First-principles data

compound & symmetry & system & method & remark & ²³Na A-tensor eigenvalue with the smallest absolute value [MHz] & ²³Na HFC principal value Ai (middle in magnitude) [MHz] & ²³Na A-tensor eigenvalue with the largest absolute value [MHz] \\
\hline
α-Al2O3 & R-3c, #167 & Na-for-Al substitution (Na_Al), charge -1, spin 1/2, about C1 symmetry, nucleus: Na with 6 O at 2.04 to 2.25 Å, part of the defect, 2.1 Å from the atom with the most spin & HSE & the isotropic part lacks core polarization & -2.09 & -2.12 & 20.0 \\